Calculated properties

* zinc-blende InP (F-43m), S on P's site, charge +1: PBEsol diagonal element of the isotropic on-site force-constant matrix of S 6.4 eV/Å²
* zincblende gallium(III) phosphide, S on the P site (S_P), charge state +1: r2SCAN diagonal element of the isotropic on-site force-constant matrix of S 8.1 eV/Å²